Calculated properties

crystal  case  method  remark  transition level above valence band of β-Ga2O3 (+1/-1) [eV]
interstitial H near the interface of amorphous Al2O3 on β-Ga2O3(-201)  amorphous Al2O3 layer, 1.1 Å away from interface 2, bonded to 1 oxygen when the charge is +1 and to 1 gallium when it is -1  HISS  one site in one model; the same calculation in HSE06 missed its lab check  4.64